First-principles data

crystal & symmetry & method & remark & total magnetic moment per atom [μB/atom] \\
\hline
Au3IrOF4 & Cmmm & DFT (r2SCAN) & - & 0.00 \\
NaInS$_2$ & P$\bar{4}$m2 & hybrid DFT (HSE06) & - & 0.00 \\
V$_3$W$_5$Cu$_2$ & P4/mmm & DFT (r2SCAN) & - & 0.00 \\
Co$_3$MnSe$_4$ & P2/m & r²SCAN+rVV10 & the magnetic order is undecided & 0.50 \\
Yb$_2$Si & Fm$\bar{3}$m & DFT (r2SCAN) & the magnetic order is undecided & 0.07 \\
Co$_2$NbN$_2$ & C2/m & r²SCAN+rVV10 & - & 0.00 \\
MnZn$_2$ & P6/mmm & DFT (r2SCAN) & - & 0.00 \\
BaTiP$_2$ & C2/m & DFT (r2SCAN) & - & 0.00 \\